PET-MAD-S 1.6 (machine-learned potential) predicts that Cu2ZnGeTe4 (I-42m) (+1.5% uniaxial strain along [100]) has a volume of 27.4 Å³ per atom.
r²SCAN gives SrPbBr3Cl (Pmm2) (remark: doubtful) a hole mass (harmonic mean over directions) of 1.320 m_e.
HISS+SOC predicts that RbLaIn2I6 (R3) has a calculated smallest direct gap of 3.270 eV.
SevenNet-l3i5 (machine-learned potential) gives WGe (P2_13) (-1.5% uniaxial strain along [111]) an energy relative to the unstrained cell of 1.640 meV/atom and a uniaxial stress, positive in tension of -2.241 GPa.
HISS predicts that Rb3WO3F3 (R3) (+1.5% shear strain between [1-100] and [11-20]) has a calculated smallest direct gap of 6.938 eV.
MACE-MPA-0 (machine-learned potential) predicts that In4Al4P3As5 (Cm) has a bulk modulus of 70 GPa.
HSE06 predicts that BaMgPdCd (R3m) has a bulk modulus of 34 GPa.
WC gives Rb5AgO2Te (P4/mmm) a calculated smallest direct gap of 1.362 eV.
HSE06 predicts that Ca2ScAg3 (P4/mmm) has a density of states within about 0.4 eV of the Fermi level of 0.596 states/eV per atom.
HSE06+D3(BJ) predicts that ZrPtSe2Te2 (P3m1) (+0.75% uniaxial strain along [11-20]) has a density of states within about 0.2 eV of the Fermi level of 0.162 states/eV per atom, an energy relative to the unstrained cell of 0.470 meV/atom and a uniaxial stress, positive in tension of 0.839 GPa.
rev-vdW-DF2 gives ordered ZrS0.5Se0.5Te (P3m1) (+1% uniaxial strain along [11-20]) a calculated band gap of 0.00 eV.
PBEsol gives Cs3F2Br (P-3m1) a hole mass (harmonic mean over directions) of 2.379 m_e, a shear modulus (Hill average) of 8.40 GPa, a Young's modulus (Hill average) of 22.06 GPa, an elastic constant C11 of 28.23 GPa and an elastic constant C12 of 13.85 GPa.
PBEsol predicts that AgAl3 (C2/c) (on the lattice of CuAl3) has a resistivity at 300 K of 5.9 μΩ cm.
mBEEF predicts that Ge2C3 (C2/m) has a calculated band gap of 0.86 eV.
HSE06 predicts that Fr2CuAgTiS4 (C222) has a lowest optical phonon at the zone centre (negative if imaginary) of 15.88 cm⁻¹.
r²SCAN predicts that SrIrRhB2 (I-4m2) has a volume of 16.2 Å³ per atom.
r²SCAN gives Fr3LaF6 (I4/m) an energy of formation of -3.46 eV per atom.
HISS predicts that iridium dinitride (P2_1/c) (-1.2% biaxial strain in the (010) plane) has a calculated band gap of 1.73 eV.
PBEsol predicts that LaBiO2S (P2_1/m) has a volume of 19.7 Å³ per atom.
PBEsol gives ordered In0.8Al0.2P0.8Sb0.2 (Imm2) a lowest optical phonon at the zone centre (negative if imaginary) of 34.91 cm⁻¹, a mean lattice thermal conductivity at 300 K of 10.73 W/(m K) and a mean lattice thermal conductivity at 300 K with a single isotope of each element of 10.77 W/(m K).
PBEsol predicts that ordered Cd0.75Hg0.25S (Cmmm) (on the lattice of Mg3HgS4) has a mean distance to the nearest neighbour of 2.586 Å and a mean distance from the Cd site to its 6 nearest neighbours of 2.632 Å.
HSE06 gives Si2Ge3C (Imm2) (at 10 GPa) a lowest optical phonon at the zone centre (negative if imaginary) of 87.62 cm⁻¹.
v2-sregTM predicts that ordered CaSe0.5Te0.5 (P-6m2) has a calculated band gap of 2.38 eV.
optB88-vdW predicts that CaMg5As4 (P-3m1) (-3% biaxial strain in the (10-10) plane) has an energy relative to the unstrained cell of 12.77 meV/atom and a mean in-plane stress, positive in tension of -3.216 GPa.